Simulation summary

formula & symmetry & system & method & result \\
\hline
MgZnO2 & Pmn21 & +0.8% biaxial strain in the (001) plane & GGA-PBE & a-axis lattice constant 3.328 Å; length of lattice vector b 5.719 Å; unit cell dimension c 5.201 Å; mass per unit volume 4.083 g/cm^3; nearest-neighbor distance averaged over all atoms 1.997 Å; smallest first-neighbour distance of magnesium 1.993 Å \\
Be$_{12}$Co & I4/mmm & -1.5% biaxial strain in the (001) plane & GGA-PBEsol & D(E) averaged from about 0.4 eV below to about 0.4 eV above E$_F$ 0.166 states/eV per atom; E$_{strain}$ 4.309 meV atom⁻¹; half-trace of the in-plane stress tensor (compression negative) -5.816 GPa \\
Co$_3$RhAl$_4$ & Im$\bar{3}$m & - & GGA-PBE & atomic volume 12 A^3/atom \\
indium monosulfide & C2/m & +1% biaxial strain in the (001) plane & PET-MAD-S 1.6+D3(BJ) (machine-learned potential) & lowest optical-branch frequency at the BZ center (negative for an imaginary mode) 53.55 1/cm \\